DFT results

| compound | symmetry | case | theory | result |
|---|---|---|---|---|
| LaSbO4 | Cmmm | - | DFT (PBEsol) | lowest zone-center optical phonon frequency (negative if imaginary) 72.95 cm^-1 |
| NiAg2W | P4/mmm, #123 | - | hybrid DFT (HSE06) | lowest zone-center optical phonon frequency (negative if imaginary) 54.73 cm^-1 |
| PtCaAs2O8 | C2/m, #12 | - | DFT (PBEsol) | lowest zone-center optical phonon frequency (negative if imaginary) 56.05 cm^-1; average high-frequency dielectric constant 4.301; mean long-wavelength refractive index 2.074 |
| L12 Pd3Sn | Pm-3m | +3% biaxial strain in the (110) plane | DFT (r2SCAN) | lowest zone-center optical phonon frequency (negative if imaginary) 82.17 cm^-1 |
| Cu8Ir | I4/mmm, #139 | uniaxially strained by +0.75% along [110] | DFT (r2SCAN) | lowest zone-center optical phonon frequency (negative if imaginary) 123.6 cm^-1 |
| AlCuHf | P4/nmm, #129 | - | DFT (PBEsol) | lowest zone-center optical phonon frequency (negative if imaginary) 70.51 cm^-1; phonon contribution to the basal-plane electrical resistivity at 300 K 24.19 μΩ·cm; c-axis resistivity due to electron-phonon scattering at 300 K 51.45 μΩ·cm; electron-phonon coupling constant λ 0.480; average distance an electron travels between collisions at 300 K 4.739 nm |
| Sr5AsP7 | Cm | - | DFT (r2SCAN) | lowest zone-center optical phonon frequency (negative if imaginary) 52.82 cm^-1; average high-frequency dielectric constant 7.997; mean long-wavelength refractive index 2.828 |
| Al2ZnW | I-4m2, #119 | -2% (001) biaxial strain | DFT (r2SCAN) | lowest zone-center optical phonon frequency (negative if imaginary) 134.9 cm^-1 |
| SbNbO4 | Cmc2_1, #36 | -0.8% (001) biaxial strain | PET-MAD-S 1.6+D3(BJ) (machine-learned potential) | lowest zone-center optical phonon frequency (negative if imaginary) 59.72 cm^-1 |
| AlAuOSe | Cmme | - | DFT (PBEsol) | lowest zone-center optical phonon frequency (negative if imaginary) -140.4 cm^-1 |
| Sn3Si7 | I-4m2 | -0.5% biaxial strain in the (001) plane | DFT (r2SCAN) | lowest zone-center optical phonon frequency (negative if imaginary) 37.22 cm^-1 |
| W3Nb | Immm, #71 | 8 GPa | BLYP | lowest zone-center optical phonon frequency (negative if imaginary) 135.9 cm^-1 |